{"formula": "[Co(C6H5O3)(H2O)4]⁺(aq)", "case": "octahedral, quartet, ligand bound by 1 carbonyl O and 1 phenolic O; ligand, in any protonation state: maltolate", "xc": "ωB97M-V/SMD//B3LYP-D4 with no outer waters", "intrinsic atomic orbital charge on Co [e]": 1.41, "intrinsic atomic orbital charge on the maltolate ligand [e]": -0.74, "mean intrinsic atomic orbital charge per water ligand [e]": 0.08, "intrinsic atomic orbital charge on the most positive H [e]": 0.433, "spin population on Co": 2.78}
{"formula": "aqueous [Co(NH3)3(H2O)3]²⁺ ion", "case": "octahedral, S = 3/2", "xc": "ωB97M-V/SMD//B3LYP-D4 with no outer waters", "intrinsic atomic orbital charge on Co [e]": 1.39, "mean intrinsic atomic orbital charge per ammonia ligand [e]": 0.12, "mean intrinsic atomic orbital charge per water ligand [e]": 0.08, "intrinsic atomic orbital charge on the most positive H [e]": 0.431, "spin population on Co": 2.78}
{"formula": "[CoCl3(OH)(H2O)2]⁻(aq)", "case": "singlet state, octahedral geometry", "xc": "ωB97M-V/SMD//B3LYP-D4 with no outer waters", "remark": "a closed shell was kept, though an open one is lower", "intrinsic atomic orbital charge on Co [e]": 1.28, "mean intrinsic atomic orbital charge per Cl ligand [e]": -0.65, "mean intrinsic atomic orbital charge per water ligand [e]": 0.14, "intrinsic atomic orbital charge on the hydroxide ligand [e]": -0.61, "intrinsic atomic orbital charge on the most positive H [e]": 0.431}
{"formula": "[Co(C3H4N2)(OH)(H2O)4]⁺(aq)", "case": "octahedral, quartet, ligand bound by 1 ring N, protonated at ring N; ligand, in any protonation state: imidazole", "xc": "ωB97M-V/SMD//B3LYP-D4 with no outer waters", "intrinsic atomic orbital charge on Co [e]": 1.39, "intrinsic atomic orbital charge on the imidazole ligand [e]": 0.13, "intrinsic atomic orbital charge on the hydroxide ligand [e]": -0.79, "mean intrinsic atomic orbital charge per water ligand [e]": 0.07, "intrinsic atomic orbital charge on the most positive H [e]": 0.426, "spin population on Co": 2.78}
{"formula": "[Co(C2H3O2)(OH)(H2O)4](aq)", "case": "octahedral, quartet, ligand bound by 1 carboxyl O; ligand, in any protonation state: acetate", "xc": "ωB97M-V/SMD//B3LYP-D4 with no outer waters", "intrinsic atomic orbital charge on Co [e]": 1.39, "intrinsic atomic orbital charge on the acetate ligand [e]": -0.77, "mean intrinsic atomic orbital charge per water ligand [e]": 0.04, "intrinsic atomic orbital charge on the hydroxide ligand [e]": -0.79, "intrinsic atomic orbital charge on the most positive H [e]": 0.427, "spin population on Co": 2.78}
{"formula": "[Co(OH)4]²⁻ in aqueous solution", "case": "tetrahedral, quartet", "xc": "ωB97M-V/SMD//B3LYP-D4 with no outer waters", "intrinsic atomic orbital charge on Co [e]": 1.34, "mean intrinsic atomic orbital charge per hydroxide ligand [e]": -0.84, "intrinsic atomic orbital charge on the most positive H [e]": 0.358, "spin population on Co": 2.74}
{"formula": "[CoF5(H2O)]²⁻ in aqueous solution", "case": "singlet state, octahedral geometry", "xc": "ωB97M-V/SMD//B3LYP-D4 with no outer waters", "remark": "a species may have a lower form", "intrinsic atomic orbital charge on Co [e]": 1.63, "mean intrinsic atomic orbital charge per F ligand [e]": -0.75, "intrinsic atomic orbital charge on the water ligand [e]": 0.14, "intrinsic atomic orbital charge on the most positive H [e]": 0.430}
{"formula": "aqueous [Co(C3H4N2)2(H2O)4]²⁺ ion", "case": "octahedral, quartet, ligand bound by 2 ring N, protonated at ring N ×2; ligand, in any protonation state: pyrazole", "xc": "ωB97M-V/SMD//B3LYP-D4 with no outer waters", "intrinsic atomic orbital charge on Co [e]": 1.40, "mean intrinsic atomic orbital charge per pyrazole ligand [e]": 0.12, "mean intrinsic atomic orbital charge per water ligand [e]": 0.09, "intrinsic atomic orbital charge on the most positive H [e]": 0.434, "spin population on Co": 2.78}